Simulation summary

| Formula | Symmetry | Case | Method | Remark | ²⁹Si principal hyperfine coupling constant (smallest in magnitude) [MHz] | Median-magnitude eigenvalue of A(²⁹Si) [MHz] | ²⁹Si HF tensor principal value A$_{ii}$ (largest in magnitude) [MHz] |
|---|---|---|---|---|---|---|---|
| diamond cubic Si | No. 227 | pair made of a substitutional zinc atom and a cobalt interstitial, charge 0, spin 1/2, about Cs symmetry, nucleus: Si with 4 Si at 2.34 to 2.36 Å, 4.8 Å from the atom with the most spin | HSE06 | the ground state is unsure; may be spin-contaminated; the isotropic part lacks core polarization | 13.5 | 13.9 | 30.0 |